near-interface Ga dangling bond (three N neighbours) with an extra Cl, SiO₂ on polar-face GaN, interface 1 (SiO₂ on Ga-polar GaN(0001)), 0.6 Å into the GaN
functional: TASK
remark: one site in one model; one charge is only metastable; a lower structure may be missing; the passivant also bonds to other atoms; the same calculation in HSE06 missed its lab check
transition level above valence band of GaN (+2/+1): -0.88 eV